Calculated properties

When the AlBr(a) → Al(a) + Br(a) dissociation step on the Mo(110) facet is calculated with harmonic transition-state theory on r2SCAN+rVV10//rev-vdW-DF2 (remark: the same calculation in rev-vdW-DF2 missed its lab check on barriers; an earlier saddle may be higher; the saddle is mainly another motion than the bond's breaking), the log₁₀ of the forward rate constant kf (s⁻¹) at 200 °C is 11.1, the log₁₀ of the forward rate constant kf (s⁻¹) at 300 °C is 11.3, the log₁₀ of the forward rate constant kf (s⁻¹) at 400 °C is 11.4, the 300 °C reverse rate constant per site at unit coverages, log10(k/s⁻¹) is 7.0 and the log10 of the reactive sticking coefficient at 300 °C is 0.0.

When a Zn atom (bonded to 4 O at 1.90 to 2.10 Å) in amorphous InGaZnO4 with a low mass density of 5.24 g cm⁻³ (defect-free, quenched sample 6) is calculated with HSE06 on r2SCAN geometries (remark: such values missed their lab check; a learned potential made the glass), the ⁶⁷Zn NMR quadrupolar coupling parameter C_Q is 23.6 MHz.

We ran PBEsol + Boltzmann transport with a constant mean free path on In4PbBi3 (space group #140) (r2SCAN structure) (remark: not checked against measurements; without dispersion, so weakly bound layers or chains may lie too far apart) and found that its three-axis average of the transverse orbital MR at a field-mean free path product of 100 T nm is 9.0 %, its three-axis average of the transverse orbital MR at a field-mean free path product of 1000 T nm is 150 %, its longitudinal orbital MR ratio [ρ(B) − ρ(0)]/ρ(0) at Bℓ = 100 T nm, three-axis mean is 4.5 % and its longitudinal orbital MR ratio [ρ(B) − ρ(0)]/ρ(0) at Bℓ = 1000 T nm, three-axis mean is 52 %.

We ran r2SCAN on PBEsol geometries on randomly distributed Cu vacancies in copper dialuminide (space group #140) (2.9 per 100 lattice sites, or 9% of the Cu sites) and found that its approximate relative contribution of copper to the PDOS at EF is 52 % and its approximate relative contribution of aluminum to the PDOS at EF is 48 %.

When an O atom (neighbours Ga at 1.90 Å (which has 4 O), Zn at 1.99 Å (4 O), In at 2.13 Å (6 O), In at 2.20 Å (6 O)) in amorphous oxide with a metal composition of In:Ga:Zn = 1:2:1 (defect-free, quenched sample 4) is calculated with LAK ΔSCF on r2SCAN geometries (remark: not checked against measurements; a learned potential made the glass), the O 1s XPS binding energy shift vs. the mean over O atoms in the defect-free film is 0.52 eV.

We ran r2SCAN-D4//ωB97X-D3(BJ) on gaseous FeOF2 (name: difluorooxoiron) (remark: not checked against measurements) and found that its IE_v is 11.38 eV, its vertical EA is 2.83 eV and its VDE of the anion is 3.73 eV.

When a surface Ti atom (bonded to 8 Si, and to Cl and Hf of the adsorbate; level with the adsorbate-free surface's top heavy atom; one of 2 alike) beside intact adsorbed HfCl4 on bare C54-TiSi2(001) (coverage 0.64 per nm²) is calculated with r2SCAN ΔSCF on r2SCAN+rVV10 geometries (remark: its lab check passed, but had no case like this; the thin slab distorts; the surface is metastable, as it has a lower form; partly dissociated, with a bond stretched by over 18%; its calibration, in a metal, may not carry over), the Ti 2p3/2 core-level binding energy relative to EF (calibrated against one experimental peak) is 453.95 eV.

When Ta(N(CH3)2)(NH3)* dissociation to Ta(NH3)* + N(CH3)2* on ε-TaN(10-11) (N-terminated) is calculated with r2SCAN+rVV10//rev-vdW-DF2 (remark: this method puts whole depositions too far uphill), the energy of reaction with all species adsorbed separately is 0.15 eV.

We ran r²SCAN on an O vacancy defect adjacent to Hf-site Nb in monoclinic hafnia (space group #14) (on the O site with 4 Hf neighbours at a mean 2.20 Å, net spin 0 μB at charge +1 and 1 μB at charge 0) and found that its mass-weighted structural difference ΔQ = (Σ mi ΔR_i²)^½ between charge states +1 and 0 is 1.81 amu^½ Å and its peak atomic displacement for the +1/0 charge-state pair is 0.11 angstrom.

We ran rev-vdW-DF2 on the band of the antisymmetric Si-C stretch of CH3 bonded to Ru and Si (one mode per cell) at the reacting site before the step Cl* + SiMe3* → SiMe3Cl (earlier: SiMe3Cl dissociates at its bond to Cl) on clean Ru(0001) (1.0 nm² cell) (remark: not checked against measurements) and found that its IR intensity per cell with the field normal to the surface is 0.0 km/mol.

When a Cu interstitial defect in tantalum(V) nitride (space group #63) is calculated with r²SCAN, the d_min(Cu–N), q = +3 is 1.90 angstrom and the d_min(Cu–N), q = +2 is 1.91 angstrom.

We ran r2SCAN-D4//ωB97X-D3(BJ) on the reaction CoOCl(g) → CoCl(g) + O(g) (remark: not checked against measurements) and found that its bond dissociation energy at 0 K is 4.79 eV.

When the SnS-type phase of monolayer SnS (uniform polarization reversal at fixed lattice) is calculated with RPA@PBEsol on r2SCAN+rVV10 geometries (remark: not checked against measurements; not at this method's own saddle), the polarization switching barrier is 91.54 meV per 4-atom cell.

We ran PBEsol ΔSCF on r2SCAN+rVV10 geometries on a Cl atom (in Cl3Zr; bonded to Zr) of the adsorbed product of the step O-H* + ZrCl4 → O-ZrCl3* + HCl on hydroxylated wz-ZnO(0001) (5.6 μ-OH nm⁻²) (coverage 0.92 per nm²) (remark: not checked against measurements; the slab has an unscreened polarization field; the product may have lower forms) and found that its Cl 2p3/2 core-level shift (CLS) from the line of Cl bound to Zr in gas-phase ZrCl4 is -4.16 eV.

We ran r²SCAN on cleavage along a (111) plane doped with C at Si sites in silicon (space group #227) (1.95 C per nm² or 1 per 4 primitive cells of the plane, neutral cell, cut between atomic planes 2.36 Å apart) (remark: on a k-mesh that may miss the band edges) and found that its calculated Eg (rigid opening δ = 2.2 Å) is 0.20 eV.

We ran r²SCAN on interstitial B in zinc-blende AlP (space group F-43m) and found that its d_min(B–P), q = +3 is 1.96 angstrom, its d_min(B–P), q = +1 is 1.72 angstrom and its d_min(B–P), q = 0 is 2.03 angstrom.

When a Ga dangling bond back-bonded to three N atoms near the interface of SiO2 on the polar faces of Al0.25Ga0.75N (0.6 Å into the Al0.25Ga0.75N from interface 1, the metal face, (0001), of Al0.25Ga0.75N against SiO2, total charge 0, reaction: among the atoms of Ga• + HF, a step that breaks O-H and forms O-H) is calculated with HISS (remark: one path at one site in one model; not checked against measurements), the ΔEFS vs. DB⁰ + HF(g) is -0.63 eV and the reaction energy from isolated reactants to isolated products is 0.47 eV.

We ran r²SCAN on As-site-doped GaAs (F-43m) with 8.1×10²⁰ Ge atoms per cm³ (3.7% of that sublattice) (periodic array of neutral dopants, at the undoped r2SCAN lattice, no spin-orbit coupling) (remark: not checked against measurements) and found that its free-hole-to-acceptor ratio p/NA is 1.

When an N atom (bonded to 2 H and C, and to Rh of the surface) of intact adsorbed aniline on clean Rh(111) (coverage 1.01 per nm²) is calculated with PBEsol ΔSCF on r2SCAN+rVV10 geometries (remark: not checked against measurements), the core-level N 1s binding-energy shift (relative to N bonded to 2 H and C in gaseous aniline, after adding the adsorbate-free surface's work function) is 0.25 eV.

When an isolated pair of neutral Ar and Ag atoms (lowest electronic state found, classical scattering by the repulsive part of the potential, Ar striking Ag at rest, by laboratory energy) is calculated with scalar-relativistic r2SCAN (remark: not checked against measurements), the nuclear stopping power per unit atomic number density at 137 eV is 218 eV Å², the nuclear stopping power per unit atomic number density at 411 eV is 397 eV Å², the nuclear stopping power per unit atomic number density at 1370 eV is 715 eV Å² and the nuclear stopping power per unit atomic number density at 4111 eV is 1050 eV Å².

When one excess Sn atom in hydrogenated a-SiN at 20 at.% H (charge +3, Fermi level at mid-gap, mean over cells' lowest sites) is calculated with r²SCAN (remark: not checked against measurements; the glass is a bond-switching model; charge or spin leaves the guest in some cells; the guest binds to a flaw of the glass in some cells), the solution energy relative to bulk Sn is 5.61 eV and the solution energy referenced to the isolated Sn atom is 2.49 eV.

When In-site Ce in w-indium nitride is calculated with HSE06 + a hydrogenic model with r2SCAN's band mass (remark: an unsure finite-size correction; less sure for a partly filled d or f shell; this method missed its lab check), the transition level ε(+1/0) measured from the VBM is 0.68 eV and the transition level ε(+1/0) measured down from the CBM is 0.00 eV.

We ran scalar-relativistic LDA on an isolated pair of neutral Ne and Ag atoms (lowest electronic state found, relative to the separate atoms) (remark: not checked against measurements) and found that its E_int at R = 1.8 Å is 1.937 eV, its E_int at R = 2 Å is 0.775 eV, its E_int at R = 2.2 Å is 0.292 eV, its E_int at R = 2.4 Å is 0.089 eV, its E_int at R = 2.6 Å is 0.005 eV and its E_int at R = 2.8 Å is -0.026 eV.

We ran transition-state theory on r2SCAN+rVV10 on MoCl5 adsorbed on a full inhibitor layer of 1-hexyne (bound by BuCCH → C6H9* + ½ H2; 5.4 per nm²), less one molecule per cell, on clean W(110) (1.48 nm² cell) (remark: not checked against measurements; the adsorbed precursor is ionized, so this holds only at about one per cell; with estimated vibrations) and found that its Arrhenius activation energy of molecular desorption at 400 °C is 1.19 eV, its log10 of the attempt frequency for molecular desorption in s⁻¹ at 400 °C is 16.8, its log10 of the molecular desorption rate constant in s⁻¹ at 250 °C is 5.4, its log10 of the molecular desorption rate constant in s⁻¹ at 400 °C is 8.0 and its log10 of the molecular desorption rate constant in s⁻¹ at 550 °C is 9.6.